First-principles data

Task: estimate the DFT (r2SCAN) result for RhPd6Pt2 [Immm].
Answer: average DOS within approximately ±0.4 eV of the Fermi level 1.661 states/eV per atom and ΔE_mix vs. I4/mmm RhPt₈ and I4/mmm RhPd₈ -11.65 meV per atom

Task: estimate the hybrid DFT (HSE06) result for a (112̄0)-oriented Pt₂Zn₄AlSi surface [P6̄m2] (4.2 Å film).
Answer: average DOS within approximately ±0.2 eV of the Fermi level 0.347 states/eV per atom

Q: What does rev-vdW-DF2 give for Cr₃B₄ [Immm]?
A: The calculated bandgap energy is 0.00 eV.
In experiments on Cr3B4 (Immm), the band gap is 0 eV (metallic, no gap).

Task: estimate the PBEsol+SOC result for UCuSb₂ [P4/nmm].
Answer: net magnetic moment μ 0.46 μB/atom